DFT results

1. orthorhombic RbAcZr₂O₆ (Pmn2₁): DFT-HSE06 calculated least direct gap 4.97 eV
2. rhombohedral Rb₃SnSbH₂ (R3m): DFT-HSE06 calculated least direct gap 1.69 eV
3. Rb2PtP2 (Cmcm): DFT-HSE06 calculated least direct gap 1.54 eV, calculated band gap with spin-orbit coupling 1.41 eV
4. K3VO3S (P21/m): DFT-HSE06 calculated least direct gap 4.40 eV
5. cubic Pr₃Sc₂Ga₃O₁₂ (Ia3̄d): DFT-HSE06 (remark: 4f levels left out) calculated least direct gap 4.94 eV
6. rhombohedral Ag₃TeBr (R3): DFT-HSE06 calculated least direct gap 1.72 eV
7. orthorhombic CsAgO (Cmcm): DFT-HSE06 calculated least direct gap 2.48 eV
8. hexagonal Li₃P: DFT-r2SCAN calculated least direct gap 2.53 eV
9. HgF (I4/mmm): DFT-HSE06 calculated least direct gap 3.67 eV
10. K3NbO(HF2)F5 (C2/c): DFT-HSE06 calculated least direct gap 6.31 eV
11. tetragonal NaBa₂RuH₅ (I4mm): DFT-r2SCAN calculated least direct gap 0.23 eV
12. IrReAs2Te2 (P-1): r2SCAN+rVV10 calculated least direct gap 0.37 eV